First-principles data

formula & theory & remark & activation barrier from the adsorbed reactant [eV] \\
\hline
CC(O)CCO* → CC(C)O* + CO* on Ir(100) & r2SCAN+rVV10//rev-vdW-DF2 & the same calculation in rev-vdW-DF2 missed its lab check & 0.39 \\